DFT results

Task: estimate the DFT-r2SCAN result for an Au_{Hg} center in HgZn3O4 in Pmn21 (on 1 of 4 sublattice sites).
Answer: energy of substitution 1.97 eV

Task: estimate the DFT-HSE06 result for a Cu_{Ag} center in AgSn5 in Fmmm (on 1 of 4 sublattice sites).
Answer: energy of substitution -0.07 eV

Task: estimate the DFT-PBEsol result for CaPd4Bi2(100) surface in P42/mnm (4.0 Å thick).
Answer: DOS near E_F (about ±0.2 eV) 0.866 states/eV per atom

Task: estimate the r2SCAN+rVV10 result for a Ga_{Co} center in full-Heusler Co2FeAl (on 1 of 16 sublattice sites).
Answer: DOS near E_F (about ±0.4 eV) 0.342 states/eV per atom, spin polarisation of the electronic states near the Fermi level 2.72 %, total spin magnetic moment of the cell 40.65 μB and maximum spin magnetic moment on a single atom 2.995 μB